Computed values

r²SCAN shifted to the HSE06 gap run on BiMgIn2O6 (space group R3) finished: calculated absorption edge offset above E_g = 0.39 eV, optical absorption edge at 10 μm⁻¹ (direct transitions only) = 1.21 eV, coefficient of direct absorption for 589 nm light = 0.00 per μm, photovoltaic efficiency limit of a 0.5 μm film from direct optical transitions = 12.2 %
DFT-r2SCAN run on WRuRhIr (space group Pmmm) finished: Im ε_inter at ħω = 0.5 eV = 36, Im ε_inter at ħω = 0.75 eV = 48, Im ε_inter at ħω = 1 eV = 50, Im ε_inter at ħω = 1.25 eV = 64, Im ε_inter at ħω = 1.5 eV = 57, Im ε_inter at ħω = 2 eV = 51
r²SCAN+rVV10 run on C10H12La2O16 (space group P21/c) finished: per-atom electron population of the occupied La(5d) states = 1.1, occupied La 5d band center relative to the valence band maximum = -3.78 eV, per-atom electron population of the occupied La(4f) states = 0.2, occupied La 4f band center relative to the valence band maximum = -2.37 eV, per-atom electron population of the occupied H(1s) states = 0.6, occupied H 1s band center relative to the valence band maximum = -5.56 eV
DFT-r2SCAN run on CeNi5B2 (space group Immm) finished: hyperbolic spectral bandwidth Δ(ħω) = 0.00 eV, interband ε_2 averaged over 800–2500 nm = 47
r²SCAN+rVV10 run on SnS (space group Fddd) finished: electric field gradient (EFG) V_zz at tin nuclei = -12.5 ×10²¹ V/m², asymmetry parameter of the electric field gradient at Sn = 0.52, electric field gradient (EFG) V_zz at sulfur nuclei = -0.69 ×10²¹ V/m², asymmetry parameter of the electric field gradient at S = 0.09, unsigned quadrupole coupling constant (QCC) of S = 1.16 MHz, highest zero-field quadrupole resonance frequency of the S nuclei = 0.579 MHz
DFT-r2SCAN run on Zr5Co6Zn (space group Immm) finished: Zr-4d N(E_F) per eV per Zr atom = 0.45, Co-3d N(E_F) per eV per Co atom = 0.17, Zn-3d N(E_F) per eV per Zn atom = 0.006
DFT-r2SCAN run on Y3Pd (space group Cmcm) finished: resistivity–mean free path product along the worst axis = 88.1 ×10⁻¹⁶ Ω m²
DFT-r2SCAN run on CaBiO3 (space group C2/c) finished: E above hull = 39 meV/atom, cohesive energy (E_coh) = 4.55 eV/atom, mass per unit volume = 6.77 g/cm3, SOC-corrected formation energy = -1.880 eV/atom
DFT-r2SCAN run on L12 YbPd3 finished: Yb spin moment magnitude (with SOC) = 0.51 Bohr magnetons
r²SCAN+rVV10 run on GaBr (space group C2/m) finished: electric field gradient (EFG) V_zz at gallium nuclei = -20.7 ×10²¹ V/m², asymmetry parameter of the electric field gradient at Ga = 0.34, unsigned quadrupole coupling constant (QCC) of Ga = 85.5 MHz, highest zero-field quadrupole resonance frequency of the Ga nuclei = 43.6 MHz, electric field gradient (EFG) V_zz at bromine nuclei = -26.5 ×10²¹ V/m², asymmetry parameter of the electric field gradient at Br = 0.09
DFT-r2SCAN run on Sc2MgHfRh4 (space group R-3m) finished: Im ε_inter at ħω = 0.5 eV = 91, Im ε_inter at ħω = 0.75 eV = 51, Im ε_inter at ħω = 1 eV = 42, Im ε_inter at ħω = 1.25 eV = 32, Im ε_inter at ħω = 1.5 eV = 21, Im ε_inter at ħω = 2 eV = 11
r²SCAN+rVV10 run on K2PdSe2 (space group Immm) finished: stiffness coefficient c44 = 15.6 GPa, stiffness coefficient c55 = 7.9 GPa, stiffness coefficient c66 = 24.9 GPa
DFT-HSE06 run on P2S7 (space group P-1) finished: calculated energy band gap = 2.7 eV
DFT-r2SCAN run on CaYIn (space group P3m1) finished: avg. Bader vol. (Ca) = 16.3 Å^3, avg. Bader vol. (Y) = 21.8 Å^3, avg. Bader vol. (In) = 50.4 Å^3
DFT-r2SCAN run on Zr2BBi (space group P63/mmc) finished: reflectance at a wavelength of 450 nm = 46 %, reflectance at a wavelength of 550 nm = 55 %, reflectance at a wavelength of 633 nm = 57 %, reflectance at a wavelength of 650 nm = 57 %
DFT-r2SCAN run on La2Pd3Ge5 (space group Ibam) finished: avg. Bader vol. (La) = 21.8 Å^3, avg. Bader vol. (Pd) = 19.8 Å^3, avg. Bader vol. (Ge) = 18.5 Å^3